DFT results

PBE gives AuCuSn8 [C222] a formation energy of -0.03 eV per atom.
PBE predicts that NiCoB$_{2}$ [Pmn2$_{1}$, no. 31] (remark: doubtful: it includes the strain energy of another functional's geometry) has a formation energy of -0.29 eV per atom.
PBE gives Fe$_{4}$Mn$_{8}$B [Fd-3m, no. 227] a formation energy of 0.24 eV per atom.
LDA gives CaF2-type CoSi$_{2}$ a formation energy of -0.60 eV per atom. As measured, it has a formation enthalpy of -24.6 kcal/mol (298 K).
PBE predicts that Zn$_{4}$SSe$_{2}$Te [Aem2, no. 39] has a formation energy of -0.64 eV per atom.
PBEsol gives Li$_{12}$TeMoN$_{8}$ [P-4m2, no. 115] a formation energy of -0.62 eV per atom.
PET-OMat-S (machine-learned potential) gives Al$_{2}$Sc$_{5}$N$_{7}$ [R-3m, no. 166] a formation energy of -1.71 eV per atom.
PBE gives NiCoSi$_{4}$ [R-3m, no. 166] (remark: doubtful: it includes the strain energy of another functional's geometry) a formation energy of -0.42 eV per atom.
PET-OMAD-S (machine-learned potential) gives Sb$_{2}$AlAs$_{3}$ [P3m1, no. 156] a formation energy of 0.04 eV per atom.
PBE gives TiWO$_{4}$ [Cmmm, no. 65] a formation energy of -2.44 eV per atom.
PBEsol predicts that Pt$_{6}$NiSi [P4/mmm, no. 123] has a formation energy of -0.20 eV per atom.
LDA predicts that cubic TiPbO$_{3}$ [Pm-3m, no. 221] (started as Pmmm) has a formation energy of -2.57 eV per atom. Experimentally, TiPbO3 (macedonite, P4mm) has a formation enthalpy of -1198.7 kJ/mol (298.15 K).